Simulation summary

Formula	Symmetry	Theory	Equilibrium volume V0 from ML force field relaxation only (no DFT relaxation) [Å³ per atom]	MLIP formation energy (MLIP-relaxed structure, no DFT relaxation) [eV/atom]	MLP-predicted formation energy with respect to competing phases for a structure relaxed by the MLP only, without DFT [meV atom⁻¹]
Ca3Ti4F22	P-4	a learned potential, on a structure that the potential relaxed and DFT didn't	16.95	-3.621	134
Tb2NiAl4	Amm2	a learned potential, on a structure that the potential relaxed and DFT didn't	19.38	-0.438	174
ErMnC2	Pnma	a learned potential, on a structure that the potential relaxed and DFT didn't	11.41	-0.135	216
Li3P7 (trilithium heptaphosphide)	P212121	a learned potential, on a structure that the potential relaxed and DFT didn't	18.98	-0.413	7
LiCuGe	Cmcm	a learned potential, on a structure that the potential relaxed and DFT didn't	13.57	-0.183	56
Li2CoGaGe	R3m	a learned potential, on a structure that the potential relaxed and DFT didn't	13.19	-0.057	294
RbLi4AlO4	C2/m	a learned potential, on a structure that the potential relaxed and DFT didn't	11.02	-2.341	82
BaBeO2	I-42d	a learned potential, on a structure that the potential relaxed and DFT didn't	12.41	-2.843	186
Li2MoN2	P-3m1	a learned potential, on a structure that the potential relaxed and DFT didn't	8.74	-0.523	159
SrFeSn2O6	P63/mcm	a learned potential, on a structure that the potential relaxed and DFT didn't	14.61	-2.125	77
Y6Pb5	C2/m	a learned potential, on a structure that the potential relaxed and DFT didn't	27.67	-0.590	137
K2W3Mo3Te6	P21/m	a learned potential, on a structure that the potential relaxed and DFT didn't	36.72	-0.343	102
Zr3NiAu2	Cmcm	a learned potential, on a structure that the potential relaxed and DFT didn't	18.77	-0.492	32